AcSBr (space group Pnma, No. 62) by r²SCAN+rVV10 → shear modulus 23 GPa, Young's modulus 60 GPa
Na3SbO (space group Pnnm) by r²SCAN+rVV10 → volume 23.5 Å³/atom
Li4Be3ZnSb4 (space group I-42m, No. 121), H interstitial (H_i) by r²SCAN, against HSE06's band edges → defect's donor level, below the conduction-band bottom 1.18 eV, defect's acceptor level, above the valence-band top 0.18 eV, defect's deepest level, from the nearer band edge 0.18 eV, formation energy of interstitial H⁺ at the valence-band top 1.81 eV
ordered SiSe1.5S0.5 (space group C2, No. 5) by G0W0@r²SCAN → calculated band gap by G0W0 3.99 eV
Hf3SnO8 (space group P2, No. 3), gap: HSE06 by the Bethe-Salpeter equation (on r²SCAN's bands, from HSE06's gap) → photon energy of the first bright exciton (counted from HSE06's gap) 5.01 eV
Bi2In13Se21 (space group P-3, No. 147) by r²SCAN+rVV10 → net magnetic moment 0.00 μB/atom
Cu6Ge (space group R-3m, No. 166), (02-21) surface by DFT-r2SCAN → surface energy 1.51 J/m2
HfZrOsIn2 (space group I4mm, No. 107) by DFT-r2SCAN → net magnetic moment 0.00 μB/atom
Y3GaTe2 (space group C2/m, No. 12) by DFT-PBEsol → formation energy -1.17 eV/atom
Li3Tc2O8F (space group Pnma, No. 62) by r²SCAN+rVV10 → hole self-trapping energy 0.63 eV, depth of the self-trapped hole's level 1.89 eV
Ni3Cu (space group I4/mmm) by DFT-r2SCAN → net magnetic moment 0.48 μB/atom
Ga9O11 (space group Pm, No. 6) by a learned potential, on a structure that the potential relaxed and DFT didn't → volume by a learned potential, on a structure that it relaxed and DFT didn't 11.83 Å³ per atom, formation energy by a learned potential, on a structure that it relaxed and DFT didn't -1.975 eV per atom, energy above rivals by a learned potential, on a structure that it relaxed and DFT didn't 116 meV per atom
Bi4O7 (space group P-1, No. 2) by the study of doping limits (r²SCAN, against HSE06's band edges) → p-type doping limit above the valence-band top 0.61 eV
NaCu2O4 (space group I4_1/a, No. 88), (112) surface by r²SCAN+U+rVV10 → surface energy 0.64 J/m2
Zr3Ta2N6 (space group P-3m1) by DFT-r2SCAN → net magnetic moment 0.00 μB/atom
NaCu3Hf2O6 (space group C2/m, No. 12) by optB86b-vdW → formation energy -2.22 eV/atom
monoclinic GeO2 by DFT-HSE06 → formation energy -1.66 eV/atom; vs measured: GeO2 (phase not stated): formation enthalpy -580 kJ/mol (298 K)
Pd3Au7 (space group C2/m) by DFT-r2SCAN → adsorption energy of O by r2SCAN 2.06 eV, adsorption energy of OOH by r2SCAN 3.99 eV, adsorption energy of O less that of OOH by r2SCAN -1.93 eV
CoSbSe (space group Pmn21) by r²SCAN+D3 → formation energy -0.33 eV/atom
Sr7Ca2O9 (space group P2/m, No. 10) by DFT-HSE06 → calculated least direct gap 4.88 eV
HfO2 (space group Pca21), (210) surface by DFT-r2SCAN (remark: with the H2O split) → adsorption energy of H2O on a metal or metalloid ion -1.85 eV, adsorption energy of H2O on a metal or metalloid ion less that of NH3 -0.24 eV
ordered Hg0.5Zn0.5SiAs2 (space group I-42m, No. 121) by r²SCAN+rVV10 → volume 22.5 Å³/atom
RbTa(PO4)2 (space group P-3) by DFT-r2SCAN → mean surface energy of the equilibrium shape 0.39 J/m², share of the equilibrium shape on its main form of face 52 %, flatness of the equilibrium shape 2.21, elongation of the equilibrium shape 1, sphericity of the equilibrium shape 0.76, formation energy of a 5 nm particle -2.615 eV per atom
LaTi3NbN5 (space group Pmmn, No. 59), (103) surface by DFT-r2SCAN → surface energy 1.22 J/m2
YPaO4 (space group I41/amd) by DFT-r2SCAN (remark: without LO-TO splitting) → highest zone-center phonon frequency 664 cm-1
Sc2Hf3N6 (space group C2/m, No. 12), He interstitial (He_i) by DFT-r2SCAN → binding energy of one added He atom -0.68 eV, volume that one added He atom takes up 1.8 Å³, change of the cell's net moment with one He atom added 0.00 μB
La2PF2 (space group P-3m1, No. 164) by DFT-r2SCAN → formation energy -3.13 eV/atom
GdIn31As32 (space group P-43m) by r²SCAN+rVV10 → formation energy -0.38 eV/atom
CoNi2OsIr4Pt2 (space group P4/mmm, No. 123) by DFT-r2SCAN (remark: the magnetic order is undecided) → largest atomic moment 2.21 μB, magnetisation 0.00 T, size of the spin polarisation at Fermi level 0.00 %, lead of parallel spins over the best other order -11 meV per magnetic atom
Pb2O3 (space group R3c, No. 161) by r²SCAN+rVV10 → formation energy -1.12 eV/atom; vs measured: Pb2O3 (P21/c): formation enthalpy -491.7 kJ/mol (298 K)
Ag2Hg2PdF18 (space group P-3, No. 147) by DFT-r2SCAN → volume 14.3 Å³/atom
LiYO2 (space group P6_3/mmc, No. 194) by DFT-HSE06 → formation energy -2.94 eV/atom